Simulation summary

We ran optB86b-vdW on r2SCAN geometries on dissolved Ge in Zr [P63/mmc] (remark: the same calculation in r2SCAN missed its lab check on differences between solutes) and found that its equilibrium Ea for diffusion via vacancies, from the ground-state site is 3.04 eV.